Calculations on K3Cu3As2 in #166 with r²SCAN yield a 4p orbital population per As atom (occupied states) of 4.5 and a VBM-referenced center of mass of the occupied As 4p partial DOS of -1.94 eV.